Relaxed structures from a DFT study of an O vacancy near the interface of Hf0.5Zr0.5O2/SiO2 on Si(001)

They can include metastable forms and reference structures, such as a clean host or a free molecule. Learned potentials proposed many of the starting structures, and made any amorphous part.

A periodic cell (H4Hf17O129Si122Zr16, charge +2), relaxed in r2SCAN:
288
Lattice="10.8885 0 0 0 10.8885 0 1.0861 -0.355 38.0228" pbc="T T T"
O 2.869 2.757 0.085
O 8.345 8.131 0.153
Si 4.038 3.891 0.281
Si 9.464 9.311 0.265
Si 1.608 1.765 0.399
Si 2.021 7.101 0.405
Si 4.13 9.42 0.417
Si 7.218 7.005 0.491
Si 7.52 1.836 0.581
Si 9.198 3.608 0.597
Si 0.255 8.197 1.548
Si 2.848 0.086 1.603
Si 8.493 0.052 1.719
Si 5.684 2.821 1.653
Si 3.045 5.494 1.724
Si 5.658 8.227 1.743
Si 0.125 2.796 1.84
Si 8.331 5.418 1.786
Si 4.292 1.407 2.974
Si 9.808 6.824 2.996
Si 1.559 9.568 3.001
Si 1.584 4.181 3.071
Si 4.374 6.827 3.129
Si 7.058 9.597 3.055
Si 9.814 1.322 3.188
Si 6.954 4.135 3.155
Si 5.655 0.055 4.385
Si 8.38 2.733 4.436
Si 2.956 2.765 4.38
Si 0.241 5.517 4.439
Si 2.943 8.216 4.384
Si 8.434 8.192 4.375
Si 0.287 -0.021 4.497
Si 5.678 5.493 4.539
Si 1.641 1.396 5.796
Si 7.017 1.385 5.782
Si 4.287 4.101 5.805
Si 9.767 4.113 5.776
Si 1.604 6.867 5.783
Si 7.093 6.858 5.812
Si 9.772 9.521 5.8
Si 4.318 9.564 5.767
Si 8.399 0.019 7.118
Si 5.674 2.748 7.143
Si 0.25 2.751 7.138
Si 2.95 5.493 7.138
Si 5.699 8.213 7.144
Si 2.988 0.037 7.166
Si 8.431 5.47 7.17
Si 0.245 8.179 7.168
Si 4.361 1.389 8.534
Si 9.759 1.377 8.483
Si 1.608 4.132 8.497
Si 7.04 4.098 8.504
Si 4.337 6.826 8.502
Si 9.79 6.823 8.545
Si 1.614 9.542 8.509
Si 7.072 9.563 8.512
Si 11.101 -0.008 9.838
Si 3.003 2.798 9.842
Si 5.74 0.031 9.885
Si 8.389 2.722 9.859
Si 5.695 5.463 9.872
Si 11.151 5.46 9.894
Si 2.997 8.194 9.872
Si 8.415 8.193 9.887
Si 1.616 1.387 11.078
Si 9.734 4.097 11.197
Si 1.637 6.833 11.239
Si 7.042 6.829 11.236
Si 4.409 9.535 11.224
Si 7.08 1.365 11.3
Si 4.368 4.116 11.282
Si 9.757 9.546 11.283
Si 3.022 0.096 12.414
Si 11.107 2.66 12.43
Si 3.022 5.522 12.624
Si 8.407 5.481 12.584
Si 11.16 8.184 12.603
Si 8.383 -0.033 12.716
Si 5.733 2.739 12.665
Si 5.739 8.174 12.67
Si 1.571 4.045 13.705
Si 1.737 9.607 13.765
Si 4.341 1.32 13.943
Si 9.853 1.325 13.94
Si 7.095 4.123 14.023
Si 9.791 6.823 13.974
Si 4.327 6.886 14.099
Si 7.066 9.486 14.189
Si 2.671 2.523 15.047
Si 10.998 5.177 15.095
Si 0.631 0.189 15.178
Si 8.802 2.977 15.189
Si 3.361 8.765 15.223
Si 5.154 10.408 15.258
Si 5.949 5.726 15.352
Si 8.295 7.846 15.511
O 1.631 1.402 15.649
O 9.91 4.082 15.74
O 7.113 6.769 15.841
H 0.903 5.787 16.191
O 3.087 3.385 16.381
O 8.22 2.199 16.518
O 11.274 10.25 16.597
H 5.405 -0.053 16.669
O 2.58 8.643 16.709
O 5.31 5.249 16.788
O 8.957 8.082 17.034
Si 1.359 9.335 17.523
Si 2.635 3.364 17.917
Si 7.948 2.612 18.039
O 6.476 3.292 18.118
O 1.111 3.929 18.138
O 10.093 5.897 18.065
Si 5.383 4.484 18.181
Si 9.88 7.495 18.227
O 11.321 8.217 18.242
O 2.76 1.85 18.471
O 9.251 3.461 18.559
O 3.858 4.151 18.668
Si 10.542 4.459 18.658
O 2.015 10.21 18.738
O 7.793 1.312 18.971
O 5.992 5.382 19.404
Si 2.196 0.74 19.458
O 9.197 7.738 19.733
O 0.741 1.329 19.954
O 6.949 9.945 20.014
Si 7.762 0.448 20.308
O 10.743 4.674 20.265
O 9.356 0.263 20.727
O 3.111 0.583 20.801
Si 6.299 5.011 20.938
Si 10.651 1.091 21.173
Hf 6.047 8.629 21.155
Si 9.277 7.974 21.323
O 7.779 4.499 21.373
O 5.148 3.973 21.539
O 7.13 1.144 21.621
O 6.256 6.511 21.59
O 3.091 5.507 21.848
Zr 9.783 4.467 21.894
O 4.173 8.018 21.884
O 10.29 9.075 21.851
O 7.826 8.378 22.031
O 10.155 2.395 22.061
O 9.459 6.577 22.197
O 1.551 7.638 22.153
Si 3.772 4.128 22.355
Si 2.986 7.026 22.393
O 0.695 0.518 22.483
O 2.589 2.966 22.512
O 5.597 10.005 22.506
Hf 3.027 0.895 22.72
Zr 0.792 9.192 23.213
O 2.747 9.836 23.235
O 11.281 4.876 23.294
Zr 7.555 6.476 23.305
O 4.805 1.707 23.385
Hf 6.539 0.749 23.46
O 6.403 4.884 23.885
Hf 10.282 1.47 24.031
O 8.362 1.835 24.047
O 3.873 4.336 24.017
O 8.839 4.804 24.04
Zr 4.531 8.955 24.011
O 3.322 7.017 24.062
O 5.898 7.465 24.143
Hf 1.805 4.071 24.472
O 11.499 7.839 24.713
Zr 10.303 6.135 24.792
O 8.626 7.445 24.803
O 10.631 10.557 24.752
O 5.952 10.191 24.932
O 3.078 0.742 24.98
O 11.222 2.793 25.103
Zr 7.436 3.555 25.107
Hf 5.029 5.832 25.114
O 6.427 1.705 25.414
Zr 4.392 2.22 25.572
O 1.251 5.529 25.673
O 3.58 8.89 25.891
O 2.625 3.126 26.099
O 5.519 3.999 26.086
Hf 2.131 7.389 26.124
O 6.649 6.252 26.388
O 8.458 9.813 26.484
O 3.707 6.093 26.578
O 9.703 6.041 26.668
Zr 6.625 -0.239 26.819
Hf 8.199 7.625 26.832
O 1.172 9.151 26.894
Hf 10.374 10.425 26.868
Zr 2.871 10.564 26.857
O 1.274 0.787 27.002
O 9.792 1.498 26.972
O 7.946 3.769 26.971
O 4.59 0.886 27.19
Hf 0.904 2.722 27.369
O 6.423 8.788 27.582
Zr 6.449 4.938 28.016
O 9.873 8.038 28.023
O 1.898 6.984 28.137
O 7.162 1.191 28.163
O 10.308 3.935 28.208
Hf 8.805 2.488 28.428
O 2.163 3.859 28.464
O 4.828 3.747 28.624
Zr 3.329 5.54 28.638
O 7.966 6.243 28.622
Hf 9.884 5.889 28.823
O 5.186 6.451 28.927
O 2.674 9.804 28.868
O 10.497 10.41 28.927
Zr 11.636 8.578 29.042
Zr 5.543 1.943 29.299
O 0.876 1.928 29.393
O 7.272 3.494 29.459
Hf 5.73 8.383 29.472
O 5.332 10.515 29.605
O 3.67 1.54 29.908
O 10.987 6.989 30.141
O 9.213 1.896 30.312
Hf 2.322 3.018 30.332
O 7.354 8.293 30.433
O 2.859 5.16 30.494
Hf 3.519 10.394 30.534
Zr 10.835 0.537 30.685
O 9.532 4.712 30.769
O 4.339 8.528 30.918
O 11.761 9.418 30.947
O 5.806 2.538 31.311
Zr 7.895 3.302 31.508
O 1.934 0.93 31.644
O 1.003 3.711 31.744
Si 10.539 4.558 32.024
Si 7.68 8.464 32.012
O 3.479 3.41 32.145
O 7.018 5.003 32.121
O 2.359 7.264 32.344
O 9.144 7.901 32.255
Hf 11.134 7.923 32.25
O 9.842 0.158 32.376
O 7.431 10.011 32.383
Si 4.808 2.634 32.612
Zr 2.492 5.228 32.617
O 7.765 1.749 32.7
O 11.189 5.872 32.681
O 3.152 9.886 32.715
O 6.46 7.652 32.809
O 4.246 1.143 32.945
Si 8.362 0.292 33.031
Si 2.724 0.527 33.05
O 4.691 6.009 33.042
O 9.698 3.658 33.116
Hf 4.016 8.018 33.054
Si 6.344 6.002 33.178
O 5.429 3.362 33.921
O 11.156 8.785 34.005
O 1.899 0.833 34.361
O 2.399 5.28 34.547
O 8.216 0.113 34.639
O 7.176 5.896 34.565
Si 9.952 3.49 34.801
O 3.378 7.694 34.888
O 11.483 2.93 35.096
O 8.751 2.559 35.299
O 9.621 4.973 35.328
O 9.23 7.529 35.292
O 3.46 2.603 35.358
Si 1.934 2.005 35.508
Si 5.09 2.852 35.468
Si 10.714 8.217 35.458
O 6.169 1.617 35.597
Si 8.469 6.119 35.553
Si 2.411 6.545 35.572
Si 7.781 1.296 35.664
O 11.789 7.06 35.804
O 5.429 3.871 36.684
O 10.784 9.304 36.677
O 1.864 1.317 36.964
O 2.852 5.968 37.008
O 7.859 6.044 37.046
O 8.156 0.844 37.146
H 5.865 9.628 37.223
H 10.746 3.655 37.272
O 4.135 7.927 37.953

A periodic cell (H4Hf17O129Si122Zr16), relaxed in r2SCAN:
288
Lattice="10.8885 0 0 0 10.8885 0 1.0861 -0.355 38.0228" pbc="T T T"
O 2.861 2.735 0.135
O 8.33 8.116 0.196
Si 4.037 3.866 0.278
Si 9.466 9.28 0.257
Si 1.599 1.738 0.41
Si 2.017 7.064 0.379
Si 4.122 9.398 0.418
Si 7.21 6.977 0.496
Si 7.517 1.808 0.569
Si 9.194 3.586 0.6
Si 0.254 8.164 1.539
Si 2.84 0.062 1.61
Si 5.684 2.797 1.65
Si 8.495 0.03 1.713
Si 3.041 5.473 1.718
Si 5.649 8.204 1.746
Si 8.324 5.393 1.795
Si 0.115 2.773 1.851
Si 4.287 1.387 2.974
Si 9.802 6.804 2.995
Si 1.547 9.54 2.998
Si 7.052 9.581 3.049
Si 1.577 4.164 3.07
Si 4.359 6.809 3.129
Si 9.8 1.302 3.193
Si 6.944 4.112 3.158
Si 5.647 0.037 4.384
Si 2.947 2.747 4.377
Si 8.367 2.714 4.441
Si 0.233 5.499 4.44
Si 2.931 8.197 4.387
Si 8.424 8.175 4.371
Si 0.277 -0.043 4.495
Si 5.666 5.475 4.537
Si 1.629 1.379 5.792
Si 7.003 1.369 5.785
Si 4.274 4.087 5.806
Si 9.755 4.098 5.776
Si 7.081 6.843 5.809
Si 1.59 6.851 5.785
Si 4.306 9.549 5.766
Si 9.758 9.504 5.799
Si 8.386 0.004 7.118
Si 0.238 2.736 7.136
Si 5.66 2.735 7.145
Si 2.935 5.479 7.139
Si 5.686 8.199 7.142
Si 2.975 0.025 7.165
Si 8.418 5.457 7.168
Si 0.23 8.166 7.169
Si 4.342 1.382 8.533
Si 9.743 1.366 8.483
Si 1.59 4.12 8.498
Si 7.026 4.088 8.505
Si 4.321 6.815 8.5
Si 9.772 6.812 8.546
Si 1.597 9.533 8.507
Si 7.054 9.552 8.511
Si 11.085 -0.015 9.838
Si 2.984 2.789 9.846
Si 5.722 0.026 9.882
Si 8.376 2.712 9.861
Si 11.131 5.448 9.896
Si 5.678 5.453 9.871
Si 2.98 8.186 9.869
Si 8.397 8.184 9.887
Si 1.594 1.382 11.085
Si 9.717 4.087 11.206
Si 1.618 6.825 11.234
Si 7.021 6.822 11.234
Si 4.386 9.534 11.218
Si 7.059 1.361 11.299
Si 4.348 4.11 11.283
Si 9.738 9.541 11.28
Si 3 0.09 12.419
Si 11.092 2.656 12.445
Si 3.002 5.52 12.623
Si 8.379 5.472 12.584
Si 11.142 8.179 12.595
Si 8.363 -0.036 12.713
Si 5.711 2.734 12.668
Si 5.715 8.177 12.657
Si 1.562 4.044 13.72
Si 1.708 9.605 13.766
Si 4.316 1.317 13.948
Si 9.823 1.323 13.947
Si 7.058 4.126 14.031
Si 9.768 6.821 13.955
Si 4.299 6.904 14.085
Si 7.04 9.483 14.177
Si 2.657 2.523 15.077
Si 10.977 5.186 15.088
Si 0.599 0.182 15.187
Si 8.767 2.976 15.196
Si 3.325 8.771 15.237
Si 5.906 5.746 15.347
Si 5.132 10.406 15.258
Si 8.278 7.851 15.493
O 1.604 1.395 15.623
O 9.883 4.088 15.696
O 7.097 6.768 15.806
H 0.883 5.811 16.169
O 3.074 3.344 16.417
O 8.19 2.209 16.517
O 11.255 10.254 16.596
H 5.401 -0.051 16.66
O 2.544 8.65 16.707
O 5.21 5.327 16.759
O 8.952 8.116 16.98
Si 1.344 9.363 17.56
Si 7.903 2.677 18.037
Si 2.598 3.378 17.963
O 6.458 3.416 18.017
O 10.064 5.93 17.997
O 1.078 3.98 18.088
Si 5.34 4.575 18.173
Si 9.84 7.52 18.214
O 11.284 8.245 18.241
O 9.23 3.505 18.507
O 2.678 1.891 18.565
O 3.829 4.197 18.659
Si 10.516 4.508 18.652
O 2.033 10.247 18.727
O 7.666 1.4 18.965
O 5.961 5.5 19.349
Si 2.086 0.762 19.543
O 9.095 7.765 19.662
O 11.432 1.235 19.845
O 6.754 10.045 19.993
O 10.733 4.751 20.229
Si 7.592 0.525 20.309
O 9.163 0.237 20.694
O 2.898 0.645 20.924
Si 6.341 5.12 20.881
Si 10.49 1.033 21.116
O 7.804 4.512 21.179
Hf 6.012 8.727 21.25
Si 9.234 8.003 21.265
O 5.223 4.078 21.487
O 6.995 1.274 21.601
O 6.315 6.602 21.559
O 3.224 5.689 21.735
O 10.336 9.043 21.69
O 10.095 2.409 21.934
Zr 9.736 4.471 21.856
O 4.146 8.184 21.912
O 7.848 8.504 22.03
O 9.383 6.598 22.11
O 1.538 7.659 22.169
O 2.709 3.125 22.301
Si 3.841 4.292 22.276
O 11.382 0.41 22.372
Si 3.004 7.137 22.405
O 5.609 10.109 22.587
Hf 2.82 1.059 22.889
O 11.282 4.844 23.198
Zr 0.721 9.204 23.185
O 2.619 9.903 23.291
Zr 7.576 6.609 23.36
Hf 6.516 0.87 23.483
O 4.748 1.806 23.526
O 3.845 4.501 23.93
O 6.441 4.978 23.86
Hf 10.454 1.596 23.987
O 8.41 1.979 23.99
O 8.849 4.876 23.975
O 3.327 7.139 24.073
O 5.871 7.574 24.122
Zr 4.454 9.141 24.095
Hf 1.785 3.826 24.23
O 11.469 7.839 24.727
O 10.713 -0.211 24.769
Zr 10.402 6.044 24.802
O 8.703 7.471 24.824
Hf 5.014 5.893 25.044
O 6.06 10.227 24.961
O 3.412 0.449 25.098
Zr 7.498 3.603 25.067
O 10.975 3.048 25.306
O 6.52 1.723 25.474
O 1.329 5.484 25.573
Zr 4.465 2.208 25.675
O 2.633 3.017 25.96
O 5.551 4.026 26.014
O 3.669 8.797 26.023
Hf 2.136 7.322 26.082
O 6.682 6.275 26.365
O 8.583 9.779 26.51
O 3.744 6.055 26.575
O 9.723 6.003 26.673
Zr 6.772 -0.234 26.797
Hf 8.263 7.6 26.828
Hf 10.487 10.454 26.837
O 1.229 9.132 26.922
Zr 2.975 10.499 26.933
O 1.392 0.797 26.999
O 7.965 3.748 26.976
O 9.873 1.478 27.097
Hf 0.894 2.735 27.238
O 4.682 0.903 27.326
O 6.509 8.809 27.616
Zr 6.464 4.931 27.951
O 1.87 6.897 28.119
O 9.913 7.948 28.09
O 7.231 1.164 28.208
O 10.348 3.937 28.27
O 2.207 3.776 28.405
Hf 8.843 2.513 28.457
O 4.855 3.699 28.547
Zr 3.33 5.487 28.58
O 7.977 6.196 28.623
Hf 9.905 5.876 28.826
O 5.179 6.428 28.922
O 10.556 10.353 28.927
O 2.721 9.709 28.951
Zr 11.67 8.531 29.05
Zr 5.56 1.904 29.248
O 0.852 1.896 29.445
O 7.259 3.475 29.473
Hf 5.754 8.346 29.457
O 5.367 10.475 29.673
O 3.685 1.502 29.934
O 11.021 6.945 30.197
Hf 2.315 2.964 30.29
O 9.197 1.87 30.354
O 2.861 5.104 30.466
O 7.357 8.224 30.461
Hf 3.571 10.363 30.575
Zr 10.841 0.497 30.669
O 9.511 4.676 30.813
O 4.398 8.486 30.971
O 11.747 9.374 30.976
O 5.804 2.506 31.317
Zr 7.879 3.253 31.489
O 1.941 0.873 31.675
O 1.012 3.684 31.742
Si 10.54 4.511 32.038
Si 7.679 8.428 32.029
O 3.466 3.366 32.155
O 7.041 4.966 32.157
Hf 11.13 7.871 32.225
O 2.365 7.221 32.337
O 9.139 7.869 32.301
O 9.847 0.131 32.397
O 7.429 9.977 32.396
Si 4.803 2.598 32.601
Zr 2.481 5.183 32.568
O 7.755 1.724 32.743
O 11.188 5.823 32.711
O 3.176 9.843 32.765
O 6.473 7.619 32.856
Si 8.367 0.264 33.028
O 4.247 1.114 32.986
Hf 4.03 7.967 33.031
Si 2.729 0.482 33.067
O 4.705 5.963 33.053
O 9.729 3.603 33.153
Si 6.353 5.966 33.19
O 5.417 3.326 33.927
O 11.181 8.726 34.014
O 1.909 0.789 34.392
O 2.405 5.229 34.53
O 8.22 0.073 34.649
O 7.174 5.853 34.597
Si 9.962 3.449 34.81
O 3.388 7.651 34.898
O 11.489 2.891 35.15
O 8.771 2.52 35.347
O 9.244 7.482 35.332
O 3.465 2.562 35.411
O 9.623 4.924 35.369
Si 10.738 8.16 35.45
Si 1.939 1.965 35.52
Si 5.092 2.817 35.459
Si 2.425 6.492 35.541
O 6.176 1.591 35.622
Si 8.474 6.074 35.56
Si 7.787 1.258 35.657
O 11.806 7.01 35.842
O 5.426 3.834 36.694
O 10.791 9.255 36.682
O 1.861 1.279 36.989
O 2.872 5.92 36.997
O 7.861 6.009 37.065
O 8.144 0.799 37.155
H 5.86 9.612 37.231
H 10.768 3.655 37.295
O 4.127 7.906 37.965

A periodic cell (H4Hf17O129Si122Zr16, charge +2), relaxed in HSE06:
288
Lattice="10.8885 0 0 0 10.8885 0 1.0861 -0.355 38.0228" pbc="T T T"
O 2.877 2.741 0.11
O 8.35 8.124 0.172
Si 4.042 3.874 0.297
Si 9.468 9.301 0.277
Si 1.616 1.751 0.411
Si 2.022 7.098 0.402
Si 4.131 9.416 0.438
Si 7.219 7.003 0.499
Si 7.519 1.829 0.601
Si 9.192 3.594 0.627
Si 2.848 0.078 1.624
Si 0.257 8.186 1.558
Si 8.491 0.039 1.728
Si 5.683 2.809 1.673
Si 3.04 5.485 1.723
Si 8.325 5.412 1.799
Si 5.658 8.217 1.756
Si 0.127 2.781 1.851
Si 4.291 1.398 2.991
Si 9.807 6.815 3.003
Si 1.556 9.557 3.012
Si 1.583 4.172 3.076
Si 4.371 6.814 3.133
Si 7.058 9.587 3.066
Si 9.813 1.308 3.194
Si 6.951 4.127 3.167
Si 5.654 0.044 4.394
Si 8.38 2.723 4.438
Si 2.953 2.757 4.387
Si 0.239 5.506 4.443
Si 2.942 8.204 4.388
Si 8.433 8.181 4.382
Si 0.284 -0.033 4.505
Si 5.673 5.483 4.547
Si 1.639 1.386 5.799
Si 7.017 1.376 5.785
Si 4.284 4.091 5.813
Si 9.765 4.102 5.778
Si 7.091 6.848 5.816
Si 1.602 6.856 5.784
Si 9.77 9.509 5.806
Si 4.317 9.553 5.77
Si 8.397 0.009 7.119
Si 0.248 2.741 7.138
Si 5.673 2.736 7.145
Si 2.946 5.484 7.14
Si 5.697 8.202 7.146
Si 2.986 0.027 7.167
Si 8.429 5.458 7.17
Si 0.244 8.168 7.169
Si 4.359 1.378 8.533
Si 9.757 1.367 8.482
Si 1.604 4.121 8.496
Si 7.038 4.087 8.503
Si 4.334 6.816 8.5
Si 9.788 6.811 8.544
Si 1.613 9.531 8.507
Si 7.07 9.553 8.51
Si 11.099 -0.019 9.832
Si 3.001 2.789 9.838
Si 5.738 0.019 9.883
Si 8.387 2.71 9.857
Si 11.149 5.448 9.891
Si 5.692 5.451 9.866
Si 2.996 8.185 9.87
Si 8.412 8.181 9.882
Si 1.614 1.376 11.07
Si 9.733 4.086 11.193
Si 1.636 6.822 11.233
Si 7.037 6.817 11.228
Si 4.408 9.523 11.222
Si 7.076 1.354 11.295
Si 4.364 4.107 11.276
Si 9.755 9.535 11.273
Si 3.02 0.087 12.405
Si 11.108 2.65 12.421
Si 3.022 5.514 12.619
Si 8.4 5.47 12.573
Si 11.157 8.173 12.591
Si 8.381 -0.047 12.704
Si 5.727 2.729 12.656
Si 5.737 8.159 12.665
Si 1.572 4.035 13.697
Si 1.735 9.596 13.751
Si 4.335 1.311 13.933
Si 9.851 1.313 13.923
Si 7.088 4.113 14.011
Si 9.785 6.813 13.954
Si 4.326 6.876 14.099
Si 7.068 9.47 14.174
Si 2.666 2.514 15.045
Si 10.986 5.164 15.073
Si 0.629 0.179 15.159
Si 8.795 2.961 15.172
Si 3.361 8.763 15.209
Si 5.157 10.397 15.233
Si 5.951 5.715 15.352
Si 8.297 7.833 15.5
O 1.624 1.391 15.625
O 9.897 4.071 15.703
O 7.112 6.762 15.822
H 0.876 5.771 16.179
O 3.071 3.362 16.389
O 8.228 2.184 16.506
H 5.411 -0.069 16.643
O 11.273 10.245 16.576
O 2.59 8.664 16.701
O 5.336 5.236 16.797
O 8.962 8.06 17.021
Si 1.361 9.344 17.51
Si 2.633 3.362 17.928
Si 7.965 2.6 18.027
O 6.486 3.263 18.105
O 10.111 5.901 18.092
O 1.122 3.951 18.16
Si 5.403 4.46 18.185
Si 9.888 7.496 18.222
O 11.326 8.219 18.218
O 2.727 1.858 18.505
O 9.257 3.467 18.529
O 3.875 4.135 18.659
Si 10.545 4.457 18.675
O 1.994 10.223 18.732
O 7.836 1.309 18.975
O 6.019 5.336 19.419
Si 2.163 0.739 19.479
O 9.211 7.758 19.724
O 0.706 1.311 19.987
O 6.953 9.958 20.02
Si 7.751 0.464 20.322
O 10.711 4.634 20.288
O 9.325 0.286 20.809
O 3.072 0.579 20.82
Si 6.311 5.002 20.962
Si 10.635 1.102 21.224
Hf 6.062 8.627 21.151
Si 9.286 7.971 21.316
O 7.783 4.498 21.429
O 7.078 1.173 21.604
O 5.147 3.982 21.564
O 6.27 6.509 21.591
Zr 9.788 4.476 21.933
O 3.093 5.516 21.861
O 4.188 8.021 21.885
O 10.305 9.058 21.855
O 7.838 8.369 22.024
O 10.17 2.409 22.123
O 9.448 6.569 22.18
O 1.571 7.657 22.154
Si 3.77 4.139 22.372
Si 2.997 7.037 22.393
O 0.679 0.52 22.524
O 2.578 2.992 22.529
O 5.631 9.987 22.513
Hf 2.986 0.908 22.739
Zr 0.792 9.188 23.217
O 2.748 9.842 23.247
O 11.263 4.912 23.333
Zr 7.567 6.482 23.308
Hf 6.515 0.769 23.449
O 4.775 1.707 23.383
O 6.415 4.9 23.898
O 8.339 1.858 24.049
O 3.872 4.344 24.031
Zr 4.533 8.955 23.993
Hf 10.256 1.462 24.094
O 8.842 4.832 24.087
O 3.336 7.029 24.06
O 5.915 7.476 24.144
Hf 1.796 4.084 24.483
O 11.5 7.825 24.702
O 8.641 7.435 24.814
O 10.622 10.527 24.752
Zr 10.305 6.142 24.856
O 5.857 10.242 24.925
O 3.023 0.799 24.964
O 11.216 2.813 25.117
Zr 7.42 3.568 25.116
Hf 5.041 5.844 25.118
O 6.399 1.735 25.398
Zr 4.37 2.238 25.553
O 1.254 5.542 25.694
O 3.584 8.916 25.868
O 2.619 3.143 26.106
O 5.52 4.012 26.094
Hf 2.153 7.41 26.112
O 8.345 9.922 26.331
O 6.646 6.266 26.397
O 3.712 6.103 26.576
Zr 6.562 -0.204 26.788
O 9.761 6.139 26.77
Hf 8.182 7.705 26.815
Zr 2.834 10.589 26.819
O 9.743 1.474 26.924
O 1.207 9.173 26.86
Hf 10.306 10.356 26.851
O 1.233 0.781 26.995
O 7.944 3.797 26.973
O 4.544 0.918 27.157
Hf 0.912 2.707 27.374
O 6.435 8.824 27.579
O 9.845 8.428 27.775
Zr 6.45 4.971 28.013
O 1.958 7.061 28.14
O 7.101 1.211 28.153
O 10.288 3.874 28.204
Hf 8.77 2.437 28.39
O 2.154 3.903 28.456
O 4.841 3.783 28.644
Zr 3.326 5.58 28.624
O 7.966 6.313 28.614
O 2.658 9.848 28.842
Hf 9.828 5.762 28.853
O 5.184 6.474 28.919
O 10.547 10.491 28.936
Zr 11.627 8.633 28.975
Zr 5.532 1.982 29.303
O 0.908 1.961 29.407
O 7.292 3.521 29.453
Hf 5.734 8.415 29.464
O 5.31 10.531 29.577
O 3.683 1.572 29.918
O 10.877 7.038 29.966
O 9.214 1.896 30.284
Hf 2.344 3.062 30.32
O 7.357 8.352 30.429
O 2.842 5.199 30.477
Hf 3.506 10.412 30.511
Zr 10.853 0.567 30.667
O 9.563 4.677 30.786
O 4.344 8.558 30.91
O 0.886 9.407 30.904
O 5.834 2.542 31.315
Zr 7.911 3.297 31.492
O 1.946 0.927 31.641
O 1.046 3.724 31.767
Si 10.575 4.554 32.043
Si 7.701 8.488 32.001
O 3.525 3.464 32.115
O 7.049 4.992 32.133
O 9.166 7.923 32.222
Hf 11.149 7.966 32.247
O 2.38 7.293 32.342
O 9.863 0.156 32.352
O 7.451 10.022 32.412
Si 4.825 2.659 32.608
Zr 2.529 5.264 32.596
O 11.218 5.91 32.605
O 7.814 1.764 32.687
O 3.18 9.911 32.716
O 6.494 7.655 32.791
O 4.244 1.182 32.944
Si 8.399 0.304 33.029
Si 2.738 0.545 33.046
O 4.72 6.034 33.026
Hf 4.042 8.044 33.044
O 9.748 3.677 33.147
Si 6.373 6.011 33.169
O 5.434 3.372 33.928
O 11.151 8.799 34.001
O 1.912 0.852 34.356
O 2.412 5.312 34.518
O 8.26 0.14 34.638
O 7.197 5.915 34.561
Si 9.983 3.502 34.829
O 3.41 7.71 34.877
O 11.509 2.94 35.135
O 8.781 2.571 35.313
O 9.634 4.982 35.349
O 9.249 7.531 35.297
O 3.481 2.598 35.374
Si 1.956 2.002 35.522
Si 5.109 2.847 35.473
Si 10.726 8.224 35.461
O 6.2 1.625 35.583
Si 8.481 6.127 35.561
Si 2.438 6.566 35.554
Si 7.81 1.31 35.667
O 11.818 7.084 35.782
O 5.442 3.848 36.704
O 10.791 9.295 36.691
O 1.889 1.3 36.969
O 2.864 5.987 36.992
O 7.864 6.058 37.048
O 8.164 0.862 37.154
H 5.865 9.629 37.247
H 10.726 3.635 37.297
O 4.134 7.93 37.975
